Simulation summary

We ran HSE06 on a neutral O interstitial in HfSnO4 (Cmmm) (48-atom cell) and found that its calculated width of the largest electronic gap close to E$_{F}$ is 4.316 eV and its calculated energy gap between occupied and unoccupied states is 4.316 eV.
When a two-dimensional crystal of BSe (P$\bar{3}$m1) (number of layers: 1) is calculated with r2SCAN+D3(BJ), the ionization potential is 5.9 eV.
When V$_{Pd}^{×}$ in InPd$_{2}$Zr$_{3}$ (P4/mmm) (24-atom supercell, referenced to the pure elements) is calculated with PBEsol, the formation energy is 2.5 eV.
When Mo$_{2}$W$_{4}$VTa (P$\bar{4}$m2) is calculated with r2SCAN, the unit cell dimension a is 4.466 angstrom, the c lattice constant is 6.326 angstrom, the theoretical density is 15.25 g/cm3, the average nearest-neighbor distance is 2.727 angstrom and the average nearest-neighbor distance around W (CN = 8) is 2.737 angstrom.
When a (10$\bar{1}$0) slab of Co$_{3}$Ta$_{2}$Si (P6$_{3}$/mmc) (8.3-Å-thick slab) is calculated with HISS, the N(E) within ~0.2 eV of E$_{F}$ is 0.527 states/eV per atom.
When a (110) slab of AlCr (Imma) (6.1-Å-thick slab) is calculated with PBEsol (remark: doubtful), the magnetization M is 0.4 μ_B/atom.
When a (001) slab of NiMgO$_{3}$ (Pnma) (9.7-Å-thick slab) is calculated with PBEsol, the N(E) within ~0.2 eV of E$_{F}$ is 0.405 states/eV per atom.
We ran PET-OMat-S (machine-learned potential) on HfTi$_{4}$Ge$_{3}$ (I4/mcm) and found that its B$_{0}$ is 127 GPa.